Simulation summary

Q: What does optB88-vdW//rev-vdW-DF2 give for the reaction SiOC(CH3)(CHC(CH3)(O))* → acac* + Si* on Ru/Si-terminated CsCl-type RuSi(110) (acac: acetylacetonate) (remark: not checked against measurements)?
A: The reaction energy with each species adsorbed separately is 0.43 eV.